[HSE06] SiO2 on the {0001} faces of 4H-SiC, added Si atom (bonded to 4 Si at 2.19 to 2.27 Å; 0.4 Å into the 4H-SiC from the interface at the C face (000-1) of 4H-SiC) at Si on C's site (charge +1; spin moment 1 μB; 0.4 Å into the 4H-SiC from the interface at the C face (000-1) of 4H-SiC) in a stack (remark: one small model of the interface): IAO partial charge on Si in the ground state = -0.20 e
[HSE06] fully strained Si0.5Ge0.5 epilayer on (001)-oriented silicon, Si atom (bonded to 2 Ge at 2.40 to 2.41 Å and 1 Si at 2.49 Å; 2.0 Å from the defect's centre; 4.9 Å into the Si0.5Ge0.5 from the interface) at a Si vacancy (charge -1; spin moment 1 μB; 3.5 Å into the Si0.5Ge0.5 from the interface) in a stack (remark: one small model of the interface): IAO partial charge on Si in the ground state = 0.08 e